{"formula": "AgTeSe2", "sg": "I4/mmm", "xc": "WC", "N(E) within ~0.4 eV of E_F [states/eV per atom]": 0.464}
{"formula": "PdPtHgTe3", "sg": "C2/m", "xc": "PET-OMat-S (machine-learned potential)", "polycrystalline transverse sound velocity [km s⁻¹]": 1.386, "elastic-constant Debye temperature T_D [K]": 157.2}
{"formula": "WS2", "case": "Se substituting for S in a sheet, 1 in 24", "xc": "vdW-DF-cx", "remark": "doubtful", "IP [eV]": 5.7}
{"formula": "LaB6", "sg": "Pm-3m", "case": "(1 1 0) surface, 11.8 Å thick film", "xc": "GGA-PBE", "average nearest-neighbor distance [angstrom]": 1.866, "film thickness t from the outermost nuclear positions [angstrom]": 10.53, "minimum nearest-neighbour distance [angstrom]": 1.660}
{"formula": "CuNbO3", "sg": "C2/m", "case": "(100) surface, 7.6 Å film", "xc": "GGA-PBE", "average nearest-neighbor distance [angstrom]": 1.851, "film thickness t from the outermost nuclear positions [angstrom]": 7.275, "minimum nearest-neighbour distance [angstrom]": 1.805}
{"formula": "ordered CdS0.75Te0.25", "sg": "P3m1", "case": "point defect Sb_S (site 2 of 3), site fraction 1/12", "xc": "WC", "remark": "doubtful: the moment doesn't fit the electron count, so bands are partly filled on this k-mesh", "cell spin magnetic moment [μ_B]": 0.554, "largest local magnetic moment (spin contribution) [μ_B]": 0.146}
{"formula": "Pd3Hg", "sg": "P6_3/mmc", "xc": "GGA-PBE", "theoretical electronic band gap [eV]": 0.0}
{"formula": "ordered Zn0.5Cd0.5O", "sg": "P4/mmm", "xc": "SevenNet-l3i5 (machine-learned potential)", "remark": "doubtful: the cell and its end members may not have kept one structure", "E_mix (ref. CdO and ZnO, both Fm-3m) [meV atom⁻¹]": 102.8}
{"formula": "Ti2CN", "sg": "P4/mmm", "case": "point defect Sn_Ti (next to 2 C and 4 N), site fraction 1/16", "xc": "GGA-PBE", "substitutional energy [eV]": 6.2}
{"formula": "TaP", "sg": "I4_1md", "case": "(1 1 0) surface, 4.7 Å thick film", "xc": "LAK", "remark": "doubtful: it includes the strain energy of another functional's geometry", "surface energy σ [J m-2]": 1.9}
{"formula": "Fe2CoAu", "sg": "Pmmm", "case": "(110) surface, 4.3 Å film", "xc": "EAM (force field)", "surface energy σ [J m-2]": 1.4}
{"formula": "ordered Li2Mg0.5Zn0.5Si0.5Ge0.5O4", "sg": "Pm", "xc": "SevenNet-0 (machine-learned potential)", "average volume per atom [Å³/atom]": 11}
{"formula": "AuCuSn8", "sg": "C222", "xc": "PET-MAD-S 1.6 (machine-learned potential)", "bulk modulus B_0 [GPa]": 54}
{"formula": "HfZrMo2S8", "sg": "Pm", "xc": "r²SCAN+D3(BJ)", "mean Zr–neighbor distance (6 nearest neighbors) [angstrom]": 2.525, "mean Hf–neighbor distance (6 nearest neighbors) [angstrom]": 2.506}
{"formula": "Al2O3", "sg": "R-3", "case": "(11-20) surface, 9.6 Å thick film", "xc": "GGA-PBEsol", "conduction band minimum below the vacuum level [eV]": 3.7, "observed": "Al2O3 (phase not stated): electron affinity = 1 eV"}
{"formula": "Pb2SSe", "sg": "P2/m", "case": "(110) surface, 11.0 Å film", "xc": "GGA-PBEsol", "average nearest-neighbor distance [angstrom]": 2.787, "film thickness t from the outermost nuclear positions [angstrom]": 9.830, "minimum nearest-neighbour distance [angstrom]": 2.653}